Formula & Symmetry & Functional & Result \\
\hline
NaVS2 & R3m & DFT (r2SCAN) & maximum local spin moment 1.818 Bohr magnetons \\
rock-salt lanthanum monoselenide & - & DFT (r2SCAN) & DOS within ~0.2 eV of E$_F$ 0.589 states/eV per atom; average Fermi velocity 7.050 10⁵ m/s \\